| Crystal | Symmetry | System | Theory | Remark | ω_max(Γ) [cm^-1] |
|---|---|---|---|---|---|
| Sr2Ir2AlSi | P4mm | -1.5% biaxial strain in the (001) plane | MACE-MPA-0 (machine-learned potential) | without LO-TO splitting | 291 |